Simulation summary

monoclinic Si (110) (space group C2/m), slab thickness 10.8 Å, H-passivated by LDA → ionization energy 5.37 eV